Simulation summary

| compound | space group | theory | remark | average nearest-neighbor distance at the 4-coordinate Au site [Å] |
|---|---|---|---|---|
| monoclinic Au₂B₂STe₂Se | C2 | DFT-r2SCAN | - | 2.696 |
| monoclinic Au₂CdSiSeTe₃ | Cm | DFT-r2SCAN | - | 2.715 |
| monoclinic CaAu₂SiSTe₃ | Cm | DFT-r2SCAN | - | 2.740 |
| tetragonal LiAu₂SbS₄ | I4̄ | DFT-r2SCAN | doubtful: two programs disagree under PBEsol | 2.500 |
| monoclinic strontium gold hafnium selenide Sr₂Au₂HfSe₅ | C2/m | DFT-PBEsol | - | 2.579 |